Calculated properties

r2SCAN+rVV10 run on pristine Cu(111), reaction [C2H5S]* + Ru(tmm)(CO)3 → [C2H5S]Ru(tmm)(CO)2* + CO (Ru(tmm)(CO)3 = tricarbonyl(trimethylenemethane)ruthenium) at a full inhibitor layer of ethanethiol (bound by EtSH → C2H5S* + ½ H2; 6.1 per nm²), less one molecule per cell,, simulation cell cross-section 1.48 nm² (remark: not checked against measurements) finished: reaction energy with the products still adsorbed, referenced to the separated reactants = 0.92 eV, ΔE_rxn (separated reactants → separated products) = 1.02 eV
HSE06 (relaxed in HSE06) run on N_O defect in a-In-Ga-Zn-O with a cation ratio of In:Ga:Zn = 1:1:4, on a fourfold-coordinated O site with Ga (1.84, 1.88 Å) and Zn (2.02, 2.25 Å) neighbors in the defect-free host (remark: a learned potential made the glass; not checked against measurements, and a related check on crystals missed; one site in one model; includes a lasting rearrangement of the glass) finished: O vacancy filling energy relative to ½N2 (q = 0 empty, q = -1 filled, EF at the CBM, negative if exothermic) = 0.11 eV, O vacancy filling energy relative to ½N2 (q = +2 empty, q = -1 filled, EF at the CBM, negative if exothermic) = -0.20 eV
transition-state theory on ωB97M-V//PBE0-D3(BJ) run on gas-phase reaction POCl3 + H2O → POCl2(OH) + HCl (remark: not checked against measurements; the barrier from the reactants' complex may be much higher) finished: log10(k′/s⁻¹), with k′ the pseudo-first-order rate constant at 100 Pa co-reactant and 200 °C = -14.4, log10(k′/s⁻¹), with k′ the pseudo-first-order rate constant at 100 Pa co-reactant and 300 °C = -11.4, log10(k′/s⁻¹), with k′ the pseudo-first-order rate constant at 100 Pa co-reactant and 400 °C = -9.3
DFT (r2SCAN) run on reduced-density amorphous InGaZnO4 (ρ = 4.75 g cm⁻³), O atom (bonded to 2 In and 1 Zn; to 2 In, 1 Ga and 1 Zn without the defect; 3.28 Å from the defect) at interstitial H (charge +1; as a hydroxyl; nearest metals In at 2.6 Å, In at 2.6 Å, Zn at 2.8 Å, In at 2.8 Å and Zn at 3.0 Å) (remark: such values missed their lab check; a learned potential made the glass) finished: NQCC C_Q for ¹⁷O = 4.42 MHz, ηQ = 0.28
scalar-relativistic CCSD(T) run on Mg–Ba pair (neutral atoms, isolated), lowest-energy state found, separate α and β spatial orbitals (remark: less sure, as one determinant describes the pair poorly; unlike r2SCAN's) finished: 2M_S at R = 3.25 Å = 0.00
rev-vdW-DF2 run on reaction Ru(chd)(CO)3(g) + 3 [Al(N(CH3)2)3]2(g) → RuAl6(s) + chd(g) + 9 HN(CH3)2(g) + 9 CH3NCH2(g) + 3 CO(g), chd: 1,3-cyclohexadiene (remark: this method missed its lab check, putting depositions too far uphill) finished: reaction energy from total electronic energies = 21.41 eV, thermodynamic driving force as ΔG of reaction at 200 °C, each gas at 1 bar = 5.75 eV, thermodynamic driving force as ΔG of reaction at 300 °C, each gas at 1 bar = 2.76 eV, thermodynamic driving force as ΔG of reaction at 400 °C, each gas at 1 bar = -0.21 eV
B2GP-PLYP-D3(BJ)//ωB97X-D3(BJ) run on the gas-phase dissociation TaF3(NH2) → TaF3 + NH2 (remark: not checked against measurements) finished: bond dissociation energy at 0 K = 3.71 eV
DFT (r2SCAN) run on diamond cubic Si, substitutional B next to a single vacancy (B_Si–V_Si), charge 0, Cs symmetry, local vibrational mode: the 2nd highest of 2 finished: harmonic wavenumber = 693 cm^-1, ω_harm (64-site cell, 1 k-point) = 681 cm^-1, harmonic wavenumber ν̃ after ¹¹B → ¹⁰B isotope substitution of the defect boron atom = 720 cm^-1, harmonic vibrational frequency with silicon-30 substituted for silicon-28 at a site 2.03 Å from the defect's boron atom = 690 cm^-1